DFT results

| Formula | Space group | Case | Method | Remark | Result |
|---|---|---|---|---|---|
| V15Co | Cmmm | neutral V vacancy (site 4 of 7), 32-atom cell, Co-rich | r2SCAN+rVV10 | - | energy of formation 2.99 eV |
| In1 Pd2 Si1 Sr1 | P4/nmm, tetragonal | neutral antisite palladium on the indium sublattice (Pd_In), 30-atom supercell, referenced to the pure elements | rev-vdW-DF2 | doubtful: it includes the strain energy of another functional's geometry | energy of formation 0.04 eV |
| Co2 Cu3 Pt1 | Pm, monoclinic | - | PBEsol+DMFT | - | largest long-lived d-shell local moment in the paramagnetic state 1.214 Bohr magnetons; largest instantaneous d-shell magnetic moment 1.723 Bohr magnetons; effective mass enhancement 3.231 |
| CrNiP | Pnma | (010) surface, 5.2 Å film | DFT-PBEsol | not the ground state | surface energy γ 2.25 J/m^2 |
| Cu1 Se1 Y2 | R-3m, rhombohedral | hafnium dopant on an yttrium site (Hf_Y), on 1 of 14 sublattice sites | SOGGA | - | density of electronic states g(E) within roughly 0.4 eV on either side of the Fermi level 0.690 states/eV per atom |
| TaNiP | Pnma | (010) surface, 7.1 Å film | HISS+SOC | - | density of electronic states g(E) within roughly 0.2 eV on either side of the Fermi level 0.368 states/eV per atom |
| Ba3 In2 O4 S2 (1 0 1) | I4/mmm, tetragonal | thickness t = 4.2 Å | hybrid DFT (HSE06) | - | mean nearest-neighbor separation 2.382 Å; slab thickness between the outermost nuclei 3.451 Å; minimum nearest-neighbour distance 2.074 Å |
| Ge1 S3 Sc5 Se2 | C2/m, monoclinic | - | DFT-PBEsol | - | atomic volume 19.9 Å3/atom |
| delafossite AgInO2 | R-3m | Ti substituting for In, 1 in 7 | hybrid DFT (HSE06) | - | ΔE_sub -3.38 eV |
| In1 Nb8 (1 0 0) | I4/mmm, tetragonal | thickness t = 9.8 Å | DFT-PBEsol | - | density of electronic states g(E) within roughly 0.2 eV on either side of the Fermi level 1.197 states/eV per atom |
| Al1 Bi1 Pt2 Zr2 (1 1 0) | I-42d, tetragonal | thickness t = 8.9 Å | DFT (r2SCAN) | - | mean nearest-neighbor separation 2.618 Å; slab thickness between the outermost nuclei 7.423 Å; minimum nearest-neighbour distance 2.530 Å |
| Ba1 Ni1 Pb6 Pt1 Sr1 | Amm2, orthorhombic | - | DFT (LDA) | - | density of electronic states g(E) within roughly 0.4 eV on either side of the Fermi level 0.442 states/eV per atom |
| Ca2 Ir1 Mg3 | P6_3/mmc, hexagonal | - | r2SCAN+D3(BJ)-ATM+SOC | - | density of electronic states g(E) within roughly 0.4 eV on either side of the Fermi level 0.564 states/eV per atom |
| Y5Pd4In | P4/mmm | (110) surface, 9.9 Å film | MACE-MPA-0 (machine-learned potential) | - | surface energy γ 0.82 J/m^2 |
| N2 Rb2 Te1 | C2/c, monoclinic | carbon dopant on a nitrogen site (C_N), on 1 of 12 sublattice sites | DSH | doubtful: a hybrid seldom loses a moment, so this one has probably kept a false state from its start | theoretical largest energy gap near the Fermi level 3.307 eV; theoretical HOMO-LUMO gap 0.000 eV; total spin moment per cell 0.000 Bohr magnetons; maximum local spin moment 0.178 Bohr magnetons |
| Hf4 Ni1 Si1 | P4/mcc, tetragonal | neutral hafnium vacancy (V_Hf), cell size N_atoms = 24 | HISS | - | density of electronic states g(E) within roughly 0.4 eV on either side of the Fermi level 0.641 states/eV per atom |